## chalcopyrite BeGeAs2
HSE06+SOC results
intrinsic Seebeck coefficient at 600 K with DOS scattering: 75 μV/K
intrinsic Seebeck coefficient at 900 K with DOS scattering: 66 μV/K

## rock-salt YBi (Fm-3m), electrons
HSE06+SOC results
thermoelectric power at 900 K and a carrier density of 1e+18 cm⁻³: -19 μV/K
thermoelectric power at 900 K and a carrier density of 1e+19 cm⁻³: -19 μV/K
thermoelectric power at 900 K and a carrier density of 1e+20 cm⁻³: -19 μV/K
thermoelectric power at 900 K and a carrier density of 1e+21 cm⁻³: -23 μV/K